Cu6TaVSe8 (P-4m2) by GW (G₀W₀@r2SCAN) => calculated VBM–CBM gap 1.65 eV